Within PBEsol, Zn3Al2Te6 (R3) is found to have an E_form of -0.4 eV per atom.

Ta5W4Zn (P4/mmm) was studied in r²SCAN+SOC (remark: doubtful: it includes the strain energy of another functional's geometry), where its E_form equals -0.1 eV per atom.

Hf3Sc3Ru4Ga2 (I4/mmm) was studied in PET-OMAD-S (machine-learned potential), where its E_form equals -0.7 eV per atom.

Ba2Mg2BiAsH2 (P2_1/m) was studied in WC, where its E_form equals -0.8 eV per atom.

BaAu3TlIn2 (Pm) was studied in PBEsol, where its E_form equals -0.4 eV per atom.

Within r2SCAN, HfZr3CN3 (P4mm) is found to have an E_form of -1.7 eV per atom.

Within OFR2, ordered Sr0.5Ca0.5F (R-3m) (remark: doubtful: it includes the strain energy of another functional's geometry) is found to have an E_form of -2.9 eV per atom.

Within HSE06, YScAu2Ge2 (P3m1) (remark: doubtful: it includes the strain energy of another functional's geometry) is found to have an E_form of -0.9 eV per atom.

Within r²SCAN-L, VPd3 (Pm-3m) (remark: not the ground state; doubtful: it includes the strain energy of another functional's geometry) is found to have an E_form of -0.2 eV per atom.

Within HSE06, CsTl2H3F6 (C2/m) (remark: doubtful: it includes the strain energy of another functional's geometry) is found to have an E_form of -2.0 eV per atom.

Within PET-OMAD-S (machine-learned potential), TlTaSe3 (Pnma) is found to have an E_form of -0.6 eV per atom.

Within HSE06, Ti2In3 (P4/m) (remark: doubtful: it includes the strain energy of another functional's geometry) is found to have an E_form of -0.2 eV per atom.